DFT results

rigid-ion Morse (force field) run on SnSiGe₂O₈ (Imm2, No. 44) finished: compression modulus = 263 GPa
PET-OMat-S (machine-learned potential) run on CoCu (C2/m, No. 12) finished: compression modulus = 170 GPa
EAM (force field) run on NiCu₄ (R-3m, No. 166) finished: compression modulus = 145 GPa
GGA-PBEsol run on Sc₂AlN₃ (P2₁/m, No. 11) finished: compression modulus = 222 GPa